Simulation summary

Formula	Space group	Theory	Remark	Result
MnPS₃	P2₁/c, #14	r2SCAN	-	average spin moment per Mn atom including induced moments 4.93 Bohr magnetons
HfMnSr₂S₅	Cmc2₁, #36	r2SCAN	-	average spin moment per Mn atom including induced moments 4.91 Bohr magnetons
RuNi₂S₄	Imma, #74	r2SCAN	-	average spin moment per Ru atom including induced moments 0.75 Bohr magnetons
HfTiMn2Ir2Al2	P-4m2	r2SCAN	-	average spin moment per Mn atom including induced moments 4.06 Bohr magnetons
Cs3Mn2InBr9	P-3m1	r2SCAN	-	average spin moment per Mn atom including induced moments 4.57 Bohr magnetons
FeGe₂O₄	P4₁22, #91	r²SCAN+U	-	average spin moment per Fe atom including induced moments 4 Bohr magnetons
Ga₈Co₄La	I4/mmm, #139	r2SCAN	-	average spin moment per Co atom including induced moments 1.37 Bohr magnetons
LiCrP2S6	C2/c	r²SCAN+rVV10	-	average spin moment per Cr atom including induced moments 3 Bohr magnetons
RuRhLa₂O₈	P1̄, #2	r2SCAN	-	average spin moment per Rh atom including induced moments 2 Bohr magnetons; average spin moment per Ru atom including induced moments 2.9 Bohr magnetons
WFeP	Pnma	r2SCAN	-	average spin moment per W atom including induced moments 0.28 Bohr magnetons
FeCa₄O₅	C2/m, #12	r²SCAN+U	-	average spin moment per Fe atom including induced moments 4 Bohr magnetons
NiTe2O5	Pnma	r²SCAN+U	-	average spin moment per Ni atom including induced moments 2 Bohr magnetons
MnMgBi₂O₆	R3, #146	r²SCAN+U	-	average spin moment per Mn atom including induced moments 3 Bohr magnetons
MnMg₂O₄	Cmmm, #65	r²SCAN+U	-	average spin moment per Mn atom including induced moments 3 Bohr magnetons
RuTlH₂Cl₈	P1̄, #2	r²SCAN+rVV10	-	average spin moment per Ru atom including induced moments 1 Bohr magnetons
CuLi₆B₄O₁₀	P1̄, #2	r²SCAN+U	-	average spin moment per Cu atom including induced moments 1 Bohr magnetons
Cs2Fe(SO4)2·6H2O	P21/c	r²SCAN+U	-	average spin moment per Fe atom including induced moments 4 Bohr magnetons
VFe₂Br₈	C2/m, #12	r²SCAN+U+rVV10	-	average spin moment per Fe atom including induced moments 5 Bohr magnetons; average spin moment per V atom including induced moments 3 Bohr magnetons
MnFr₂F₆	Fm3̄m, #225	r²SCAN+U	-	average spin moment per Mn atom including induced moments 3 Bohr magnetons
Mn₂La₂O₃Se₂	I4/mmm, #139	r2SCAN	-	average spin moment per Mn atom including induced moments 5 Bohr magnetons
Gd2CF2	P-3m1	r2SCAN	-	average spin moment per Gd atom including induced moments 7 Bohr magnetons
In₃Sc₂	P4/m, #83	r2SCAN	-	average spin moment per Sc atom including induced moments 0.15 Bohr magnetons
ZnCrB₂O₆	R3̄, #148	r²SCAN+U	-	average spin moment per Cr atom including induced moments 2 Bohr magnetons
Ni₃V₂Si	R3̄m, #166	r2SCAN	With all its spins parallel, the crystal lies 12 meV per spin above this order in r2SCAN, which is far less than in the model. So its spins don't follow the model, and none of these values can be relied on	average spin moment per V atom including induced moments 2.28 Bohr magnetons
Ru₂ZrBa₃O₉	P6₃/mmc, #194	r2SCAN	-	average spin moment per Ru atom including induced moments 1 Bohr magnetons
AlNiY₃S₇	P6₃, #173	r2SCAN	-	average spin moment per Ni atom including induced moments 1.91 Bohr magnetons
Cs2EuBr4	I4/mmm	r²SCAN+U	-	average spin moment per Eu atom including induced moments 6.95 Bohr magnetons
VMnO₃	Cmcm, #63	r²SCAN+U	-	average spin moment per Mn atom including induced moments 5 Bohr magnetons; average spin moment per V atom including induced moments 1 Bohr magnetons
C9H8MnO8	P-1	r²SCAN+rVV10	-	average spin moment per Mn atom including induced moments 5 Bohr magnetons
MnYCsSe₃	Cmcm, #63	r2SCAN	-	average spin moment per Mn atom including induced moments 4.9 Bohr magnetons
WYBa₂O₆	C2/m, #12	r²SCAN+U	-	average spin moment per W atom including induced moments 1 Bohr magnetons
TiMnCa₂O₆	I4/m, #87	r²SCAN+U	-	average spin moment per Mn atom including induced moments 3 Bohr magnetons